First-principles data

omega-phase titanium by r2SCAN → mean density of states in a window of roughly ±0.2 eV centred on EF 0.790 states/eV per atom, average Fermi velocity 2.266 10⁵ m/s, structural energy difference ΔE relative to the hcp phase -14.90 meV/atom
C3 Ge2 Si5 (space group R3m), -0.5% equibiaxial strain in (0001) by LDA → mean density of states in a window of roughly ±0.2 eV centred on EF 0.234 states/eV per atom
NiSi2 (space group Fm-3m) by optB88-vdW → mean density of states in a window of roughly ±0.2 eV centred on EF 0.303 states/eV per atom, average Fermi velocity 7.118 10⁵ m/s
Al1 Cu1 Mn1 Zn1 (space group P4mm), at p = 4 GPa by PBE → mean density of states in a window of roughly ±0.2 eV centred on EF 0.430 states/eV per atom, average Fermi velocity 4.512 10⁵ m/s, spin polarization around the Fermi energy -22.58 %, largest on-site spin moment 2.450 μB
Cu1 P3 Sn4 (space group P-6m2), at p = 1 GPa by PBE → mean density of states in a window of roughly ±0.2 eV centred on EF 0.454 states/eV per atom
Au1 Cu4 Pd3 (space group Pmm2), under uniaxial strain of -3% in the [001] direction by r2SCAN (remark: doubtful: the k-mesh, or the interpolation on it, may be too coarse) → mean density of states in a window of roughly ±0.2 eV centred on EF 0.364 states/eV per atom
ordered SnS1.25Te0.5Se0.25, sheet, biaxially strained in plane by +0.5% by LDA → mean density of states in a window of roughly ±0.2 eV centred on EF 0.171 states/eV per atom, strain energy per atom 0.485 meV/atom, average in-plane stress (tensile positive) 0.413 N/m
Pb1 S1 Te1 Zn1 (space group P4/mmm) by optB88-vdW → mean density of states in a window of roughly ±0.2 eV centred on EF 0.374 states/eV per atom, average Fermi velocity 5.145 10⁵ m/s